AlInAg2O4 in Pbcn, no. 60
functional: r²SCAN
density: 6.87 g/cm³
energy above competing phases: 35 meV/atom
cohesive energy: 4.56 eV/atom

CrPa2Si2 in C2/c, no. 15
functional: r²SCAN
density: 9.69 g/cm³
energy above competing phases: 5 meV/atom
cohesive energy: 5.52 eV/atom
states at Fermi level: 0.91 per eV per atom

CuBiP2Se6 in R-3, no. 148
functional: r2SCAN+rVV10
density: 5.33 g/cm³
energy above competing phases: 6 meV/atom
cohesive energy: 3.22 eV/atom

MoCu4O5 in P4/nmm, no. 129
functional: r²SCAN
density: 5.27 g/cm³
energy above competing phases: 130 meV/atom
cohesive energy: 4.56 eV/atom
states at Fermi level: 0.37 per eV per atom

NbTiAg2S4 in Pc, no. 7
functional: r2SCAN+rVV10
density: 5.35 g/cm³
energy above competing phases: 15 meV/atom
cohesive energy: 4.82 eV/atom
states at Fermi level: 0.14 per eV per atom

CoZn2In in Pnma
functional: r²SCAN
density: 8.29 g/cm³
energy above competing phases: 39 meV/atom
cohesive energy: 2.53 eV/atom
states at Fermi level: 0.40 per eV per atom

AlMn3MoAs4 in Cm, no. 8
functional: r2SCAN+rVV10
density: 6.10 g/cm³
energy above competing phases: 224 meV/atom
cohesive energy: 3.83 eV/atom
states at Fermi level: 0.43 per eV per atom

WSn2O7 in P21, no. 4
functional: r2SCAN+rVV10
density: 7.51 g/cm³
energy above competing phases: 34 meV/atom
cohesive energy: 5.60 eV/atom